{"compound": "La₂Rh", "space_group": "R3̄m, No. 166", "method": "LDA", "remark": "doubtful: it includes the strain energy of another functional's geometry", "heat of formation [eV per atom]": -0.5}
{"compound": "SrGaAlTe4", "space_group": "P4/nbm", "method": "r²SCAN+D3(BJ)", "heat of formation [eV per atom]": -0.9}
{"compound": "Ag₃In₂GaO₆", "space_group": "C2/m, No. 12", "method": "SevenNet-l3i5 (machine-learned potential)", "heat of formation [eV per atom]": -1.1}
{"compound": "AgGa₄AlTe₈", "space_group": "P4̄2m, No. 111", "method": "HSE06", "heat of formation [eV per atom]": -0.4}